First-principles data

crystal & space group & case & experiment & theory & remark & result \\
\hline
ordered Mg$_{0.5}$Hg$_{0.5}$S & P-4m2, tetragonal & - & - & DFT (r2SCAN) & no self-trapped carrier was found & hole self-trapping energy 0.00 eV \\
orthorhombic chromium monoboride & - & no spin & CrB (orthorhombic, Cmcm): formation enthalpy = -75.4 kJ/mol & DFT (r2SCAN) & - & heat of formation -0.4 eV atom⁻¹ \\
W(N$_3$)$_6$ (tungsten hexaazide) & P-3, trigonal & - & - & r2SCAN+rVV10 & - & calculated density 2.68 g/cc; formation energy ΔE$_{cp}$ relative to the most competing phases 672 meV atom⁻¹; crystal binding energy relative to isolated atoms 4.44 eV atom⁻¹ \\
ZrTaC$_2$ & R-3m, rhombohedral & - & - & r2SCAN, at 300 K with vibrations & - & V(300 K) from r2SCAN with phonon contributions 12.09 Å³ per atom \\
Sc6Zr2N & P-3m1 & (0001) surface & - & DFT (r2SCAN) & - & work function φ 3.8 eV \\
TlCu$_4$Te$_3$ & P4/mmm, tetragonal & no spin & - & DFT (r2SCAN) & - & calculated VBM–CBM gap 0.0 eV \\
zinc aluminate spinel & - & - & - & hybrid DFT (HSE06) & - & calculated minimum direct energy gap 6.05 eV \\
CoGeTe & Pbca, orthorhombic & (010) face, no spin & - & DFT (r2SCAN) & - & surface energy γ 0.9 J/m2 \\
perovskite-type YRh$_3$B & - & - & - & DFT (r2SCAN) & - & elongation ratio of the Wulff shape 1; Wulff shape flatness 1; Wulff area ratio A$_{hkl}$/A$_{total}$ for the dominant form 41 %; Wulff-shape surface energy Σγ_hkl A$_{hkl}$/ΣA_hkl 2.224 J/m2; energy of formation for a particle 5 nanometres in size -0.576 eV atom⁻¹; sphericity of the Wulff shape 0.96 \\
ordered ZnGe$_{0.5}$Si$_{0.5}$N$_2$ & P2$_1$, monoclinic & - & - & DFT (r2SCAN) & no self-trapped carrier was found & hole self-trapping energy 0.00 eV \\
Ca2InN & Cmcm & (001) surface & - & DFT (r2SCAN) & - & work function φ 3.3 eV \\
Ag$_{16}$In$_7$B$_8$AsS$_{32}$ & I-4, tetragonal & - & - & hybrid DFT (HSE06) & - & calculated VBM–CBM gap 1.7 eV \\
Zr$_2$MoPd & P4/mmm, tetragonal & - & - & r2SCAN+rVV10 & - & calculated density 8.71 g/cc; formation energy ΔE$_{cp}$ relative to the most competing phases -8 meV atom⁻¹; crystal binding energy relative to isolated atoms 6.01 eV atom⁻¹; electronic density of states at the Fermi level N(E$_F$) 0.61 per eV per atom \\
orthorhombic tungsten monoboride & - & dilute V solute & - & DFT (r2SCAN) & - & dilute heat of solution of V -1.77 eV; E$_{sol}$(V) at the solubility limit -0.08 eV; V solute misfit volume ΔV -2.5 Å3 \\
ordered Ge$_{0.5}$Si$_{0.5}$S$_2$ & I-4, tetragonal & interstitial zinc atom & - & DFT (r2SCAN) & with the framework broken & binding energy (BE) of one additional Zn atom -0.91 eV \\
LiPd3 & Pm-3m & - & - & DFT (r2SCAN) & - & shear modulus G 42 GPa; Young modulus 114 GPa \\